First-principles data

HfFeAuSi2 in I-4m2, tetragonal was studied in HSE06, where its DOS within ~0.2 eV of E_F equals 0.308 states/eV per atom.